Computed values

| crystal | symmetry | system | theory | four-phonon scattering fraction for heat-carrying modes at 60 K from the Boltzmann transport equation with r2SCAN+U [%] | mean free path at which the normalized cumulative κ_ph reaches 0.5 at 60 K in r²SCAN+U BTE calculations [nm] |
|---|---|---|---|---|---|
| NiSnF4 | P-1 | temperature: 60 | r²SCAN+U | 10.0 | 127.9 |